Simulation summary

diamond cubic silicon [Fd-3m], complex of Zn on a lattice site and the C interstitial, charge -1, spin 1/2, about C2v symmetry, nucleus: Si with 4 Si at 2.36 to 2.37 Å, 4.99 Å from the atom with the most spin, mean of 4 alike; PBEsol on HSE06 geometries (remark: a lower, rearranged state exists); Voronoi atomic spin population ρ 0.003 electrons
monoclinic HfO2 [P21/c], interstitial Co, charge +1, spin 1, about Ci symmetry, nucleus: Co with 4 O at 2.00 to 2.04 Å and 2 Hf at 2.48 Å, part of the defect and with the most spin; DD-PBE0 on HSE06 geometries; Voronoi atomic spin population ρ 1.907 electrons
4H-silicon carbide, complex of F at the C position and a vacancy on the C sublattice, 4H polytype, charge +2, spin 1/2, on the quasi-cubic site of C and the quasi-cubic site of C, about C1 symmetry, nucleus: Si with 3 C at 1.86 to 1.91 Å and 1 Si at 2.60 Å, 3.2 Å from the atom with the most spin; HSE06; Voronoi atomic spin population ρ 0.192 electrons; Ns↑ − Ns↓ in the atom's PAW sphere 0.024 electrons; net p-electron spin within the atom's projector augmented-wave sphere 0.072 electrons; atomic d spin population ρd (PAW sphere) 0.006 electrons
zinc-blende SiGe [F-43m], complex of P at the Ge position and a vacancy on the Si sublattice, an ordered alloy, charge -1, spin 1, about C3v symmetry, nucleus: Ge with 4 Si at 2.40 to 2.42 Å, 4.12 Å from the atom with the most spin, mean of 6 alike; HSE06 (remark: the ground state is unsure); Voronoi atomic spin population ρ 0.032 electrons; Ns↑ − Ns↓ in the atom's PAW sphere 0.003 electrons; net p-electron spin within the atom's projector augmented-wave sphere 0.017 electrons; atomic d spin population ρd (PAW sphere) 0.001 electrons
alpha-quartz SiO2 [P3221], C on Si's site next to Sn on Si's site, charge +1, spin 1/2, about C1 symmetry, nucleus: Si with 4 O at 1.60 to 1.67 Å, 1.67 Å from the atom with the most spin; r²SCAN on HSE06 geometries; Voronoi atomic spin population ρ -0.008 electrons
β-silicon nitride [P6_3/m], Fe interstitial, charge +1, spin 3/2, about S6 symmetry, nucleus: Si with 4 N at 1.72 to 1.75 Å, 2.8 Å from the atom with the most spin, mean of 6 alike; HSE06; Voronoi atomic spin population ρ -0.006 electrons; net p-electron spin within the atom's projector augmented-wave sphere -0.001 electrons; atomic d spin population ρd (PAW sphere) -0.001 electrons